First-principles data

| Compound | System | Method | Remark | Result |
|---|---|---|---|---|
| sapphire (Al2O3) | C–Si defect pair (C_Al–Si_Al), C1 geometry, q = -1 | RPBE at r2SCAN's lattice | - | mean separation of the defect's carbon atom from 2 neighbouring oxygen atoms 1.441 angstrom; mean separation of the defect's silicon atom from 3 neighbouring oxygen atoms 1.623 angstrom |
| amorphous In-Ga-O with In:Ga = 1:5 | O vacancy with one H 3.0 Å away (charge 0; as H on metal; the missing O was bonded to 3 Ga; the metals nearest to the vacant site are Ga at 1.6 Å, Ga at 1.8 Å, Ga at 2.2 Å, Ga at 3.5 Å and Ga at 3.5 Å) | HSE06 | not checked against measurements; a learned potential made the glass | ΔE vs. the mean of the q+1 and q−1 charge states (state q never stable if ΔE > 0) 0.90 eV |
| amorphous In-Ga-Zn oxide (In:Ga:Zn = 1:2:1) | O atom (of a hydroxyl; neighbours Ga at 1.87 Å (which has 4 O), Zn at 2.02 Å (4 O); H at 0.970 Å; 0.97 Å from the defect) at interstitial H (charge +1; as a hydroxyl; nearest metals Ga at 2.5 Å, Zn at 2.5 Å, Zn at 2.6 Å, In at 2.8 Å and Ga at 3.0 Å) | r2SCAN with a full core hole | such values missed their lab check; a learned potential made the glass | oxygen K-edge absorption threshold shift ΔE relative to the same atom in the absence of the defect 1.79 eV; centre-of-gravity shift of the O K-edge absorption spectrum with respect to the same atom in the defect-free cell 0.87 eV |
| otherwise H-covered Ge(001)-2×1 | reaction Cl* + H* → HCl(g) (recombinative desorption) at facing atoms of two dimer rows (Ge-Cl and Ge-H), 2.56 nm² cell | RPBE//r2SCAN+rVV10 | not checked against measurements; a state with two lone dangling bonds may have a lower, spin-polarized form | ΔE_rxn (separated products) 1.89 eV |
| the reaction CO* → C* + O* on Si-terminated NbSi2(10-12) precovered with 11.7 O per nm² | 1.53 nm² cell | rev-vdW-DF2 | this method missed its lab check on clean surfaces' barriers; the layer has a lower arrangement that the search missed; the surface itself rearranges; may include a further rebuilding of the surface; any barrier to entering the layer is left out | transition-state level on the energy profile, with the gas-phase reactant as zero -0.98 eV |
| reaction AlH2(acac)* → AlH(acac)* + H* on Al-terminated NiAl(100) | acac: acetylacetonate | harmonic transition-state theory on RPBE//rev-vdW-DF2 | a bond is so stretched that an adsorbate may be little more than its pieces | log10(k_f/s⁻¹) at 200 °C 10.0; log10(k_f/s⁻¹) at 300 °C 10.6; log10(k_f/s⁻¹) at 400 °C 11.0 |
| gas-phase protolysis Co(EtCp)2 + HCOOH → Co(EtCp)(HCOO) + EtCpH | EtCpH: 1-ethylcyclopentadiene | transition-state theory with Eckart tunneling on ωB97M-V//ωB97X-D3(BJ) | this method missed its lab check on rates; needs a change of spin, so may be far slower; another path, which needs no crossing of spins, may set the rate | log10 of the reaction probability per collision at 100 °C, quartet path, high-pressure limit -10.9; log10 of the reaction probability per collision at 200 °C, quartet path, high-pressure limit -9.7; log10 of the reaction probability per collision at 300 °C, quartet path, high-pressure limit -8.9; log10 of the reaction probability per collision at 400 °C, quartet path, high-pressure limit -8.3 |
| silicon-doped diamond (Fd-3m, 3.12% of C sites substituted, 5.5×10²¹ cm⁻³) | neutral dopants in a periodic supercell, undoped r2SCAN lattice parameters, without SOC | r²SCAN | not checked against measurements | dopant-induced VB edge shift (host-core reference) 0.215 eV; spectral weight retained by the valence band edge 91 %; percentage contribution of silicon to the valence band maximum (VBM) 5.7 %; ΔE_C on doping (host-core aligned) -0.076 eV; unfolded weight at the conduction band edge E_c 95 %; silicon character of the conduction band edge 8.6 % |